Computed values

According to r²SCAN+rVV10, atomic O adsorbed on α-cristobalite SiO2(101) with 2.4 OSiMe3 and 2.4 OH per nm² (areal density of adsorbates: 0.61 nm⁻²) (remark: not checked against measurements; distant slab atoms move, so it may depend on the cell's size; one of several forms of this termination; at best metastable, as a reacted form is lower in r2SCAN+rVV10; a bond of the surface opens) has an E_ads (negative for stable adsorption) of -1.49 eV and an adsorption energy per half O₂ molecule consumed, free O₂ as reference of 1.34 eV.
At the PBE0-D3(BJ)/SMD//B3LYP-D4 level, the aqueous oxidation of the Si-H bond of Si(OSiH3)3-H (a cluster model of silicon's native oxide) by H2O2 with NH3 (multi-step oxidation pathway, 3 extra explicit waters, 1 mol L⁻¹ pre-associated etchant) (remark: this method missed its lab check) shows a Gibbs free energy barrier at 25 °C (largest rise from the reactants or any preceding minimum) of 75.3 kJ/mol and a decadic logarithm of the Eyring–Polanyi rate per bond in s⁻¹ at 25 °C with the pre-formed etchant complex at 1 mol dm⁻³ of -0.4.
At the rev-vdW-DF2 level, Pt substituting for one Ta atom at a depth of 0.8 Å in Si-terminated TaSi₂(10-12) (remark: this method missed its lab check on pure metals) shows an E_sub (Pt replacing Ta, solid Pt and Ta as references) of 0.12 eV and a ΔE_seg (this site minus the equivalent site at 4.2 Å depth) of -1.51 eV.
According to HSE, a selenium-for-oxygen substitution in polar orthorhombic ZrO₂ (Wyckoff 4a site, coordinated by 3 Zr and 1 O, mean neighbour distance 2.23 Å) (remark: the host's gap may be too narrow) has a (4+/2+) CTL above the VBM of 1.44 eV, a (4+/2+) CTL below the CBM of 4.09 eV, a (2+/0) CTL above the VBM of 2.17 eV and a (2+/0) CTL below the CBM of 3.36 eV.
According to CCSD(T)//ωB97X-D3(BJ), the gas-phase dissociative ionization e⁻ + Ge(OEt) → Ge⁺ + OEt + 2 e⁻ (remark: not checked against measurements; a structure keeps a stray imaginary mode) has a thermochemical reaction threshold ΔE(0 K) of 11.51 eV.
According to transition-state theory on r²SCAN+rVV10, the reaction PH2* → PH* + H* (decomposition of an adsorbed fragment; the group's H moves to a surface Si atom that is two bonds from its site, and its P atom bonds to a surface Si atom that is two bonds from its site) at the two atoms of one dimer (Si-PH2 and Si-H) on otherwise clean Si(001)-2×1 under +3.0% in-plane strain (A = 2.51 nm² per surface cell) (remark: this method missed its lab check on barriers; a bare dimer is flat rather than buckled in some state; a spin crossing wasn't calculated; on this stretched face a flat dimer may be lower) has a log10 k (s⁻¹) for barrier crossing from the initial state of the path, 400 °C of 6.8, a log10 k (s⁻¹) for barrier crossing from the initial state of the path, 600 °C of 8.1, a log10 k (s⁻¹) for barrier crossing from the initial state of the path, 800 °C of 8.9 and a log10 k (s⁻¹) for barrier crossing from the initial state of the path, 1000 °C of 9.4.
According to LAK + Boltzmann transport with a constant mean free path, La₃V₂N₆ in I4/mmm, No. 139 (after r2SCAN structural relaxation) (remark: the same calculation in r2SCAN missed its lab check; so anisotropic that a polycrystal's value can lie far from the mean) has an ordinary RH at 295 K (H ∥ a, low-field limit, negative if electron-like) of -19.9 ×10⁻¹⁰ m³/C, a low-field ordinary Hall coefficient RH at 295 K for B ∥ c of -7.23 ×10⁻¹⁰ m³/C and a direction-averaged ordinary low-field Hall coefficient RH at 295 K (negative for electrons) of -15.7 ×10⁻¹⁰ m³/C.
At the HSE level, a tantalum-for-indium substitution in ZB InP shows a r_min(Ta–P), charge state q = +2 of 2.40 Å and a tantalum displacement from the lattice site in the +2 charge state of 0.06 Å.
According to r²SCAN with semicore states, an O atom (bonded to 2 In and 2 Zn at 1.95 to 2.25 Å) in amorphous In-Zn oxide (In:Zn = 1:3) (defect-free, quenched sample 1) (remark: such values missed their lab check; a learned potential made the glass) has a ¹⁷O QCC (C_Q) of 3.73 MHz.
According to LAK on r²SCAN geometries, an O atom (bonded to 1 In and 2 Ga; 3.94 Å from the defect) at an O vacancy (charge 0; the missing O was bonded to 1 In, 1 Ga and 1 Zn; nearest metals Ga at 1.5 Å, In at 1.9 Å, Zn at 3.0 Å, Zn at 3.4 Å and Zn at 3.7 Å) in low-density amorphous InGaZnO₄ (5.24 g/cm³) (remark: such values missed their lab check; a learned potential made the glass) has a ¹⁷O QCC (C_Q) of 3.78 MHz.
According to r²SCAN, V_O defect in the interface region of a-SiO₂ on a-InGaZnO₄, interface model 2 (at a depth of 5.7 Å in amorphous SiO₂ from interface 2) (remark: one site in one model; shallow levels aren't counted) has a stable charge state across the a-InGaZnO₄ band gap of 2 e.
According to r²SCAN-D4//ωB97X-D3(BJ), the gas-phase ion-pair formation e⁻ + CH3C≡CH → CH3CC⁺ (rearranged) + H⁻ + e⁻ (parent molecule: propyne) (remark: not checked against measurements) has a thermochemical reaction threshold ΔE(0 K) of 13.63 eV.
According to B2GP-PLYP-D3(BJ)//ωB97X-D3(BJ), the gas-phase dissociative ionization e⁻ + SnMe3(SiMe3) → SnMe2(SiMe3)⁺ + CH3 + 2 e⁻ (remark: not checked against measurements) has a thermochemical reaction threshold ΔE(0 K) of 8.76 eV.
According to ωB97M-V/SMD//B3LYP-D4, the aqueous cleavage of the Si-N bond of Si(NH2)3-NHSiH3 (a cluster model of silicon nitride) by acetic acid (extra explicit waters: 3, etchant: 1 M, mechanism: associative) (remark: this method missed its lab check; the change with temperature is unreliable; probably overstates the barrier, as another protonated group would leave first; ωB97M-V's Si-N barriers are far below those from measured etch rates) has a free energy of activation ΔG_act (80 °C, max. rise from reactants or any prior minimum, even off-path) of 92.8 kJ/mol and a log10 k (Eyring, per bond, k in s⁻¹, 80 °C, 1 M etchant) of -0.9.
According to B2GP-PLYP-D3(BJ)//ωB97X-D3(BJ), the gas-phase dissociative electron attachment e⁻ + SnMe3(NCO) → SnMe2(NCO) + CH3⁻ (remark: not checked against measurements) has a thermochemical reaction threshold ΔE(0 K) of 2.94 eV.
According to r²SCAN, a Ga atom (bonded to 4 O; 3.85 Å from the defect) at an O vacancy holding one H (charge -1; as H on metal; the missing O was bonded to 2 In, 1 Ga and 1 Zn; nearest metals In at 2.0 Å, Zn at 2.0 Å, Ga at 2.5 Å, In at 2.6 Å and Zn at 3.1 Å) in amorphous multicomponent oxide with In, Ga and Zn cations in a mole ratio of 1:3:6 (remark: such values missed their lab check; a learned potential made the glass; the structure isn't a minimum in HSE06; metals trap two of the electrons, and in HSE06 such forms are almost never as stable as charge +1; includes a lasting rearrangement of the glass) has a ⁷¹Ga QCC (C_Q) of 17.3 MHz and an asymmetry parameter η of the electric field gradient tensor of 0.14.